Computed values

At the r²SCAN level, Nd2CoC in Immm shows a density of 6.50 g/cm³, an energy above competing phases of -24 meV/atom and a states at Fermi level of 0.57 per eV per atom.
According to r2SCAN+rVV10, Tl2CdTe2 in P2_1/c (remark: with spin-orbit coupling) has an energy above competing phases of 34 meV/atom.
According to r²SCAN, In24TaAs7O56 in C2 has a volume of 11.5 Å³ per atom.
According to RPBE, the Ag2HgGeS4(100) surface in Pna2_1 (remark: relaxed again to a volume 8% larger than its try's) has an adsorption energy of H by RPBE of 0.85 eV.